Calculated properties

- hafnium zirconate (HfZrO4) (space group Pc), C–Al defect pair (C_O–Al_Hf), polar o-phase, alternating Hf/Zr (001) layers, q = +3, 3-coordinate O site, defect point group C1: PBEsol at r2SCAN's lattice average distance between the defect C atom and 2 neighboring O atoms 1.300 Å, average distance between the defect Al atom and 3 neighboring O atoms 1.844 Å